compound & system & theory & remark & energy of the crystal that it was cut from relative to the bulk wurtzite (P63mc) phase [meV per cation] \\
\hline
a free-standing (100) film of 2 cation layers cut from body-centred tetragonal (P42/mnm) AlN & indexed on a 5.3 × 5.3 × 3.1 Å cell, bare & r²SCAN on r²SCAN+rVV10 geometries & not checked against measurements & 63.7 \\
unsupported GaN(110) film (NaCl structure, Fm-3m, 12 cation layers) & bare & PBEsol on r²SCAN+rVV10 geometries & not checked against measurements & 873.2 \\